Simulation summary

[r2SCAN ΔSCF on r2SCAN+rVV10 geometries] HfO2(-111) (monoclinic, hydroxylated, 2.3 terminal OH + 2.3 bridging OH + 2.3 H2O per nm²), surface Hf atom (bonded to 6 O, and to O of the adsorbate; 2.0 Å below the adsorbate-free surface's top heavy atom) beside intact adsorbed H2O, adsorbate coverage of 0.76 per nm² (remark: its lab check passed, but had no case like this; less sure for a transition metal in a compound): core-level Hf 4f7/2 binding-energy shift (relative to the substrate's own line) = 0.26 eV, initial-state part of the Hf 4f7/2 shift (relative to the substrate's own line) = 0.10 eV, final-state (screening) part of the Hf 4f7/2 shift (relative to the substrate's own line) = 0.16 eV